DFT results

NaGdTi₂O₆ [Pmn2₁, No. 31]
functional: Boltzmann equation in r²SCAN+U
remark: without scattering by spins
ratio of the best direction's lattice thermal conductivity to the worst's at 300 K by the Boltzmann equation in r2SCAN+U: 1.25
lattice thermal conductivity in its worst direction at 300 K by the Boltzmann equation in r2SCAN+U: 3.24 W/(m K)
mean lattice thermal conductivity in r2SCAN+U at 300 K: 3.61 W/(m K)

GaVO4 [Cmcm]
functional: DFT (r2SCAN)
bulk modulus: 112 GPa

Ca₃SnTe₄ [R3̄m, No. 166], temperature: 300
functional: Boltzmann equation in r²SCAN
mean lattice thermal conductivity at 300 K by the Boltzmann equation in r2SCAN: 2.06 W/(m K)
lattice thermal conductivity in its worst direction at 300 K by the Boltzmann equation in r2SCAN: 1.96 W/(m K)
ratio of the best direction's lattice thermal conductivity to the worst's at 300 K by the Boltzmann equation in r2SCAN: 1.07
mean width of the phonons, as a share of their frequency, at 300 K by the Boltzmann equation in r2SCAN: 2.58 %
share of the lattice thermal conductivity that is tunnelling between modes at 300 K by the Boltzmann equation in r2SCAN: 11.09 %

LiPbP₃O₉ [P1̄, No. 2], (001) surface plane
functional: r²SCAN+rVV10
surface energy: 0.6 J/m²

Fe2Co3Ga [P-3m1], (10-13) surface
functional: DFT (r2SCAN)
surface energy: 2.5 J/m²

AgCd₂GaO₄ [I4̄, No. 82]
functional: hybrid DFT (HSE06)
calculated least direct gap: 1.13 eV
calculated band gap with spin-orbit coupling: 1.08 eV
density: 6.46 g/cm³
energy above competing phases: 51 meV/atom

orthorhombic Sr₂Si
functional: HSEsol
calculated least direct gap: 0.74 eV
calculated band gap with spin-orbit coupling: 0.74 eV
density: 3.48 g/cm³
energy above competing phases: -28 meV/atom

Y₅N₄ [P3̄m1, No. 164], (011̄4) surface plane
functional: DFT-LDA
work function: 2.6 eV